Computed values

1. C4H9NO4S (space group Pc, monoclinic): r2SCAN+D3(BJ) harmonic mean of the directional hole effective masses 2.203 mₑ
2. Cd5S2Se2Te (space group P1, triclinic): HSEsol harmonic mean of the directional hole effective masses 0.312 mₑ
3. GaTlLi2Se4 (space group Aem2, orthorhombic): DFT-PBEsol (remark: doubtful) harmonic mean of the directional hole effective masses 0.690 mₑ
4. TaLaO4 (space group Pbca, orthorhombic), -2.4% biaxial strain parallel to (001): DFT-PBEsol harmonic mean of the directional hole effective masses 0.986 mₑ, energy difference ΔE with respect to the unstrained lattice 17.03 meV per atom, half-trace of the in-plane stress tensor (compression negative) -8.361 GPa
5. HfTiNi2Si2 (space group R3m): TM harmonic mean of the directional hole effective masses 0.895 mₑ
6. TiCu2Rb2S4 (space group P42/mcm, tetragonal), -0.5% biaxial strain parallel to (001): DFT-r2SCAN harmonic mean of the directional hole effective masses 0.875 mₑ, energy difference ΔE with respect to the unstrained lattice 0.386 meV per atom, half-trace of the in-plane stress tensor (compression negative) -0.431 GPa
7. Sn2Na2O5 (space group C2/m, monoclinic): DFT-r2SCAN (remark: doubtful) harmonic mean of the directional hole effective masses 3.350 mₑ
8. TiMg6O8 (space group Fm-3m, cubic): LAK harmonic mean of the directional hole effective masses 2.041 mₑ
9. Sn2HfSiO8 (space group Pmmm, orthorhombic): DFT-PBEsol harmonic mean of the directional hole effective masses 1.977 mₑ
10. Sc3O4At (space group P4/mmm, tetragonal): DFT-PBEsol harmonic mean of the directional hole effective masses 0.365 mₑ, median optical excitation energy 5.754 eV
11. C4H8N10O8 (space group P-1, triclinic): DFT (LDA) (remark: doubtful) harmonic mean of the directional hole effective masses 7.264 mₑ
12. AlLaP2O6 (space group R-3m, rhombohedral), P = 10 GPa: r2SCAN+D4 (remark: doubtful) harmonic mean of the directional hole effective masses 2.796 mₑ
13. SrZrBiSbO8 (space group Cm): DFT-PBEsol harmonic mean of the directional hole effective masses 2.569 mₑ
14. C22H24Se4 (space group P-1), on the lattice of C22H24S4: r2SCAN+rVV10 harmonic mean of the directional hole effective masses 1.593 mₑ
15. Zn2CsI5 (space group C2, monoclinic): DFT-PBEsol (remark: doubtful) harmonic mean of the directional hole effective masses 0.805 mₑ
16. PbSnLa4O10 (space group P2/m, monoclinic), +4.5% strain applied along the [010] axis: r2SCAN+rVV10 harmonic mean of the directional hole effective masses 1.918 mₑ, energy difference ΔE with respect to the unstrained lattice 18.71 meV per atom, tension-positive uniaxial stress 9.598 GPa
17. AuLiBr2 (space group R-3m, rhombohedral): DFT-r2SCAN harmonic mean of the directional hole effective masses 1.314 mₑ
18. rock-salt SrO (space group Fm-3m, cubic), +3% equibiaxial strain in (110), other strain components zero: DFT-r2SCAN harmonic mean of the directional hole effective masses 0.977 mₑ, energy difference ΔE with respect to the unstrained lattice 19.57 meV per atom, half-trace of the in-plane stress tensor (compression negative) 5.898 GPa
19. Al3In3P2As4 (space group P3m1, trigonal), -0.75% biaxial strain parallel to (0001): DFT-PBEsol harmonic mean of the directional hole effective masses 0.146 mₑ, energy difference ΔE with respect to the unstrained lattice 1.241 meV per atom, half-trace of the in-plane stress tensor (compression negative) -1.067 GPa
20. CdHgMgTe3 (space group P3m1, trigonal): DFT-PBEsol harmonic mean of the directional hole effective masses 0.114 mₑ
21. NbGaO4 (space group C2/m, monoclinic): DFT-PBEsol (remark: doubtful) harmonic mean of the directional hole effective masses 2.387 mₑ
22. YHCl2 (space group P63/mmc, hexagonal): r2SCAN+D3(BJ) harmonic mean of the directional hole effective masses 2.037 mₑ
23. SbInF6 (space group R-3, rhombohedral), -1.5% biaxial strain parallel to (0001): DFT-PBEsol (remark: doubtful) harmonic mean of the directional hole effective masses 1.515 mₑ
24. C11H15CuCl2N2O2 (space group P1), at 2 GPa: rVV10 (remark: doubtful: the cell isn't fully relaxed) harmonic mean of the directional hole effective masses 3.405 mₑ
25. SnZrHf2S8 (space group P2/m, monoclinic): r2SCAN+rVV10 harmonic mean of the directional hole effective masses 0.837 mₑ
26. C6H4ClNO2 (space group P-1, triclinic): r2SCAN+D3(BJ) (remark: doubtful) harmonic mean of the directional hole effective masses 5.568 mₑ
27. GaS (space group R-3m, rhombohedral), -1% biaxial strain parallel to (10-10): rev-vdW-DF2 harmonic mean of the directional hole effective masses 0.357 mₑ, energy difference ΔE with respect to the unstrained lattice 1.351 meV per atom, half-trace of the in-plane stress tensor (compression negative) -0.807 GPa
28. Al4GaSc3N8 (space group Cm, monoclinic), +2% biaxial strain parallel to (010): DFT-PBEsol harmonic mean of the directional hole effective masses 1.179 mₑ, energy difference ΔE with respect to the unstrained lattice 8.205 meV per atom, half-trace of the in-plane stress tensor (compression negative) 5.754 GPa
29. PbMgAsO4F (space group C2/c): mBJ harmonic mean of the directional hole effective masses 2.259 mₑ
30. C18H12P4 (space group P-1, triclinic): HLE17 harmonic mean of the directional hole effective masses 2.772 mₑ
31. Na6Tl3SbAs2O12 (space group I222, orthorhombic): DFT-r2SCAN (remark: doubtful) harmonic mean of the directional hole effective masses 1.468 mₑ
32. Na2LiAu3C6 (space group R32): DFT (LDA) harmonic mean of the directional hole effective masses 0.903 mₑ